First-principles data

beta-WB (Cmcm), Ti substituting for W, 1 in 14 by DFT-HSE06 → substitution energy -2.28 eV
Sn3AgHf5 (P63/mcm, #193), Zr_Hf center (7-fold site), 1 in 20 by PET-OMat-S (machine-learned potential) → substitution energy -0.34 eV
ZnO (P3m1), Ga substituting for Zn (site 6 of 6), 1 in 18 by r2SCAN+SOC → substitution energy -0.04 eV
Ir2Pt (P-3m1), Ag substituting for Pt, 1 in 9 by vdW-DF2 (remark: doubtful: it includes the strain energy of another functional's geometry) → substitution energy 0.54 eV
InIrO4 (P21/c, #14), Cl_O center (next to 2 In and 1 Ir), 1 in 16 by DFT-HSE06 → substitution energy 1.83 eV
Al4Ga3As2Sb5 (P1, #1), Sn_Al center (site 3 of 4), 1 in 8 by PET-MAD-S 1.6 (machine-learned potential) → substitution energy 0.82 eV
GaS (R-3m), Ti substituting for Ga, 1 in 14 by r2SCAN+D3(BJ) → substitution energy 0.36 eV
InIr4Ti3 (P4/mmm, #123), Pb_In center, 1 in 4 by MS-PBEl (remark: doubtful: it includes the strain energy of another functional's geometry) → substitution energy 1.37 eV